Within DFT-r2SCAN, RuMgTeO6 (#102) is found to have an average Bader charge of Mg of 1.77 e, an average Bader charge of Ru of 1.96 e, an average Bader charge of Te of 3.36 e and an average Bader charge of O of -1.18 e. Am3LaN4 (#65) was studied in DFT-r2SCAN, where its average Bader charge of La equals 1.72 e, its average Bader charge of Am equals 1.65 e and its average Bader charge of N equals -1.67 e. Rh4LaSr (#216) was studied in DFT-r2SCAN, where its average Bader charge of Sr equals 1.26 e, its average Bader charge of La equals 1.42 e and its average Bader charge of Rh equals -0.67 e. NpPaCs2Se6 (#225) was studied in r²SCAN+rVV10, where its average Bader charge of Cs equals 0.81 e, its average Bader charge of Pa equals 2.15 e, its average Bader charge of Np equals 1.89 e and its average Bader charge of Se equals -0.94 e. Within DFT-r2SCAN, Zr4Pd2O (Fd-3m) is found to have an average Bader charge of Zr of 1.36 e, an average Bader charge of Pd of -1.97 e and an average Bader charge of O of -1.49 e. RhMnAs2 (#31) was studied in DFT-r2SCAN, where its average Bader charge of Mn equals 0.91 e, its average Bader charge of Rh equals -0.17 e and its average Bader charge of As equals -0.37 e. Within r²SCAN+U, ZnCuBi2Ba2F14 (#15) is found to have an average Bader charge of Ba of 1.76 e, an average Bader charge of Bi of 2.24 e, an average Bader charge of Cu of 1.42 e, an average Bader charge of Zn of 1.50 e and an average Bader charge of F of -0.78 e. C3H6N6O5 (#14) was studied in r²SCAN+rVV10, where its average Bader charge of C equals 1.30 e, its average Bader charge of H equals 0.50 e, its average Bader charge of O equals -0.66 e and its average Bader charge of N equals -0.60 e.